Compound & Symmetry & System & Method & Remark & Result \\
\hline
Ti3HfCN3 & R3m & neutral N vacancy (site 3 of 3), 32-atom cell & optB86b-vdW & - & density of states within about 0.4 eV of the Fermi energy 0.380 states/eV per atom \\
TaMoSe4 & P-3m1 & Bi substituting for Se (site 1 of 4), 4.17% Bi & rev-vdW-DF2 & doubtful: the average over energy may be far from the value at the Fermi level itself, and can even change the other way & density of states within about 0.4 eV of the Fermi energy 0.373 states/eV per atom \\
W3ReS6Se2 & Cm & P substituting for Se (next to 2 Re and 1 W), 25% P & GFN1-xTB (tight binding) & doubtful: it relaxed to a cell whose proportions differ from the given one's by over 8% & density of states within about 0.4 eV of the Fermi energy 0.134 states/eV per atom \\
Ni$_4$GeSi$_3$ & Pm, no. 6 & As$_\text{Ge}$ defect, 1-in-4 replacement & r²SCAN & - & density of states within about 0.4 eV of the Fermi energy 0.268 states/eV per atom \\
Mo$_3$Ta$_2$HfC$_6$ & Pm, no. 6 & - & SCAN & - & density of states within about 0.4 eV of the Fermi energy 0.386 states/eV per atom \\
Zn$_{17}$LuY & R3m, no. 160 & - & LDA & - & density of states within about 0.4 eV of the Fermi energy 0.244 states/eV per atom \\
Sn$_2$NbS$_6$ & P$\bar{3}$m1, no. 164 & In$_\text{Sn}$ defect, dopant: In, 12.5% & vdW-DF-cx & - & density of states within about 0.4 eV of the Fermi energy 0.343 states/eV per atom \\
PtIrSi$_2$ & Pmn2$_1$, no. 31 & (100) facet, 3.5 Å thin film & r2SCAN+rVV10 & - & density of states within about 0.4 eV of the Fermi energy 0.556 states/eV per atom \\
3R-NbS$_2$ & - & Sb$_\text{Nb}$ defect, dopant: Sb, 25% & GFN1-xTB (tight binding) & doubtful: it relaxed to a cell whose proportions differ from the given one's by over 8% & density of states within about 0.4 eV of the Fermi energy 0.710 states/eV per atom \\
Ni$_5$Pt$_2$IrSi$_4$ & P3m1, no. 156 & Ag$_\text{Ni}$ defect (next to 4 Ni, 3 Pt and 3 Si), dopant: Ag, 20% & PBE & - & density of states within about 0.4 eV of the Fermi energy 0.395 states/eV per atom \\
NbSe$_2$ & P6$_3$/mmc, no. 194 & - & PBE+D3(BJ) & doubtful & density of states within about 0.4 eV of the Fermi energy 0.710 states/eV per atom \\
SnGe$_5$Si$_2$ & P3m1, no. 156 & neutral V$_\text{Ge}$ defect (site 2 of 5), 32 atoms per supercell & PBEsol & - & density of states within about 0.4 eV of the Fermi energy 0.079 states/eV per atom \\
post-perovskite IrCaO$_3$ & - & neutral V$_\text{O}$ defect (5-fold site), 30 atoms per supercell & LDA & - & density of states within about 0.4 eV of the Fermi energy 0.508 states/eV per atom \\
Cr3Si-type OsNb$_3$ & - & - & PBEsol & - & density of states within about 0.4 eV of the Fermi energy 0.665 states/eV per atom \\
Sn$_4$S$_5$Te$_3$ & Cm, no. 8 & neutral Te$_\text{Sn}$ defect (site 1 of 3), 24 atoms per supercell & PBEsol & - & density of states within about 0.4 eV of the Fermi energy 0.230 states/eV per atom \\
Co$_2$SrP$_2$ & I4/mmm, no. 139 & neutral P$_\text{Co}$ defect, 25 atoms per supercell & PBEsol & - & density of states within about 0.4 eV of the Fermi energy 0.643 states/eV per atom \\
Ti$_4$GeSi$_7$ & C2, no. 5 & Ga$_\text{Si}$ defect (site 1 of 5), dopant: Ga, 14.3% & revPBE & - & density of states within about 0.4 eV of the Fermi energy 0.447 states/eV per atom \\
NbVO$_4$ & P$\bar{4}$2$_1$m, no. 113 & - & PBE & - & density of states within about 0.4 eV of the Fermi energy 0.336 states/eV per atom; DOS spin polarization near E$_F$ 85.82 %; highest spin magnetic moment among all atomic sites 1.837 μB \\
NiPdSi$_2$ & Pmn2$_1$, no. 31 & In$_\text{Si}$ defect (site 2 of 2), 1-in-16 replacement & r²SCAN & - & density of states within about 0.4 eV of the Fermi energy 0.269 states/eV per atom \\
NbTaC$_2$ & P$\bar{6}$m2, no. 187 & neutral Ta$_\text{i}$ defect, 32 atoms per supercell & PBEsol & - & density of states within about 0.4 eV of the Fermi energy 0.386 states/eV per atom \\
Ta2AsP & Imm2 & Zr substituting for Ta (next to 2 As and 4 P), 1 in 18 & r²SCAN & - & density of states within about 0.4 eV of the Fermi energy 0.194 states/eV per atom \\
InMg$_{10}$As & Amm2, no. 38 & - & r²SCAN & - & density of states within about 0.4 eV of the Fermi energy 0.371 states/eV per atom \\
NiPt$_3$GeSi$_3$ & Pm, no. 6 & neutral H$_\text{i}$ defect, 32 atoms per supercell & vdW-DF-cx & - & density of states within about 0.4 eV of the Fermi energy 0.293 states/eV per atom \\
MoN & P6$_3$/mmc, no. 194 & W$_\text{Mo}$ defect (site 1 of 2), dopant: W, 6.25% & r²SCAN & - & density of states within about 0.4 eV of the Fermi energy 0.380 states/eV per atom \\
NiLaSi & I4$_1$md, no. 109 & - & r²SCAN & - & density of states within about 0.4 eV of the Fermi energy 0.729 states/eV per atom \\
PtZrSi$_2$ & Pmma, no. 51 & neutral Zr$_\text{Pt}$ defect, 32 atoms per supercell & r²SCAN & - & density of states within about 0.4 eV of the Fermi energy 0.443 states/eV per atom \\
SnSi$_2$Ge$_3$ & P3m1, no. 156 & Ga$_\text{Sn}$ defect, 1-in-4 replacement & PBE & - & density of states within about 0.4 eV of the Fermi energy 0.100 states/eV per atom \\
CoSr$_2$H$_6$ & Fm$\bar{3}$m, no. 225 & In$_\text{Sr}$ defect, 1-in-8 replacement & PBE & - & density of states within about 0.4 eV of the Fermi energy 0.185 states/eV per atom \\
Al$_4$NiRhRu$_2$ & Cmmm, no. 65 & - & PBE & - & density of states within about 0.4 eV of the Fermi energy 0.380 states/eV per atom \\
AgCa & Cmcm, no. 63 & neutral Ca$_\text{i}$ defect, 24 atoms per supercell & r2SCAN+D3(BJ) & - & density of states within about 0.4 eV of the Fermi energy 0.545 states/eV per atom \\
Al$_3$CuPt & P$\bar{3}$m1, no. 164 & - & optB86b-vdW & - & density of states within about 0.4 eV of the Fermi energy 0.193 states/eV per atom \\
TiSi & Cmmm & - & PBE & - & density of states within about 0.4 eV of the Fermi energy 0.634 states/eV per atom \\